When initially bare Si0.5Ge0.5(100), with buckled dimers (p(2×2)), after adsorbing 4.9 HCl per nm² (1.23 nm² cell) is calculated with r2SCAN+rVV10 (remark: a rebuilt layer, which a real surface needn't reach; from a provisional projection; one random arrangement of the alloy), the average ICOHP of the Cl-Si bonds for added Cl coordinated to 1 Si is -7.17 eV and the mean Cl-Si bond order (ICOBI) for added Cl bonded to 1 Si is 0.88.

We ran r2SCAN+rVV10 on OH-covered am-SiO₂ in a rearranged geometry, with 2.8 × 10¹⁴ OH/cm² replaced by Cl (1.45 nm² surface cell) (remark: a rebuilt layer, which a real surface needn't reach; from a provisional projection; one patch of a glass that a learned potential made) and found that its average ICOHP of the Cl-Si bonds for added Cl coordinated to 1 Si is -8.44 eV and its mean Cl-Si bond order (ICOBI) for added Cl bonded to 1 Si is 0.93.

We ran r2SCAN+rVV10 on β-Si₃N₄(101̄0) (bare starting surface) after loss of 3.0 N/nm² and uptake of 3 Cl per N lost (1.32 nm² surface cell) (remark: a rebuilt layer, which a real surface needn't reach; from a provisional projection; this coverage is unstable against its neighbours, or a lower structure was missed) and found that its average ICOHP of the Cl-Si bonds for added Cl coordinated to 1 Si is -7.97 eV and its mean Cl-Si bond order (ICOBI) for added Cl bonded to 1 Si is 0.91.